First-principles data

| crystal | space group | method | remark | result |
|---|---|---|---|---|
| KBaBi | F-43m | DFT (PBEsol) | - | Poisson's ratio (Hill average) 0.299; longitudinal speed of sound in a polycrystal 2.602 km/s; transverse speed of sound in a polycrystal 1.392 km/s; elastic Debye temperature 128.3 K |
| Sc2YAl2N5 | R3m | r2SCAN meta-GGA | without LO-TO splitting | highest zone-center phonon frequency 720 cm-1 |